## (CH₃)₃CNH* on Al-terminated Al₃Ta(110)
optB88-vdW//rev-vdW-DF2 results
remark: the same calculation in rev-vdW-DF2 missed its lab check
formation energy relative to CH₄(g), NH₃(g) and H₂(g): 1.15 eV